Ni2Pd3Cu (P4/mmm) was studied in DFT-r2SCAN, where its reflectance (450 nm) equals 61 %, its reflectance (550 nm) equals 66 %, its reflectance (633 nm) equals 70 % and its reflectance (650 nm) equals 70 %.

Within DFT-r2SCAN, Pt5Sb2 (Cmcm) is found to have a reflectance (450 nm) of 54 %, a reflectance (550 nm) of 56 %, a reflectance (633 nm) of 59 % and a reflectance (650 nm) of 60 %.

Within DFT-r2SCAN, Fe2PtCu (Cmmm) is found to have a reflectance (450 nm) of 53 %, a reflectance (550 nm) of 60 %, a reflectance (633 nm) of 61 % and a reflectance (650 nm) of 61 %.

Ir2CuZn (C2/m) was studied in DFT-r2SCAN, where its reflectance (450 nm) equals 60 %, its reflectance (550 nm) equals 62 %, its reflectance (633 nm) equals 66 % and its reflectance (650 nm) equals 66 %.

IrCu5Zn6 (Cmmm) was studied in DFT-r2SCAN, where its reflectance (450 nm) equals 51 %, its reflectance (550 nm) equals 62 %, its reflectance (633 nm) equals 72 % and its reflectance (650 nm) equals 73 %.

V2Ru (I4/mmm) was studied in DFT-r2SCAN, where its reflectance (450 nm) equals 62 %, its reflectance (550 nm) equals 61 %, its reflectance (633 nm) equals 59 % and its reflectance (650 nm) equals 59 %.

Ti2MoIn (P4/mmm) was studied in DFT-r2SCAN, where its reflectance (450 nm) equals 53 %, its reflectance (550 nm) equals 55 %, its reflectance (633 nm) equals 53 % and its reflectance (650 nm) equals 53 %.

Within DFT-r2SCAN, BaPt2 (P6/mmm) is found to have a reflectance (450 nm) of 48 %, a reflectance (550 nm) of 46 %, a reflectance (633 nm) of 48 % and a reflectance (650 nm) of 48 %.

Within DFT-r2SCAN, TaCrGaC (P6_3mc) is found to have a reflectance (450 nm) of 47 %, a reflectance (550 nm) of 52 %, a reflectance (633 nm) of 49 % and a reflectance (650 nm) of 50 %.

Within DFT-r2SCAN, Ag2Zn5Ga (I4mm) is found to have a reflectance (450 nm) of 80 %, a reflectance (550 nm) of 79 %, a reflectance (633 nm) of 82 % and a reflectance (650 nm) of 82 %.

Within DFT-r2SCAN, SrPdPtIn (R3m) is found to have a reflectance (450 nm) of 44 %, a reflectance (550 nm) of 55 %, a reflectance (633 nm) of 55 % and a reflectance (650 nm) of 55 %.

Sr4NiRh3O12 (Im-3m) was studied in r2SCAN+U, where its reflectance (450 nm) equals 25 %, its reflectance (550 nm) equals 41 %, its reflectance (633 nm) equals 37 % and its reflectance (650 nm) equals 38 %.

Within DFT-r2SCAN, TiFe4Al8 (I4/mmm) is found to have a reflectance (450 nm) of 44 %, a reflectance (550 nm) of 46 %, a reflectance (633 nm) of 49 % and a reflectance (650 nm) of 50 %.

Within DFT-r2SCAN, In8As (I4/mmm) is found to have a reflectance (450 nm) of 81 %, a reflectance (550 nm) of 84 %, a reflectance (633 nm) of 83 % and a reflectance (650 nm) of 83 %.

Within DFT-r2SCAN, SrAg6Au6 (Immm) is found to have a reflectance (450 nm) of 52 %, a reflectance (550 nm) of 73 %, a reflectance (633 nm) of 79 % and a reflectance (650 nm) of 79 %.

Ag5GaAl2 (Pbam) was studied in DFT-r2SCAN, where its reflectance (450 nm) equals 72 %, its reflectance (550 nm) equals 72 %, its reflectance (633 nm) equals 74 % and its reflectance (650 nm) equals 74 %.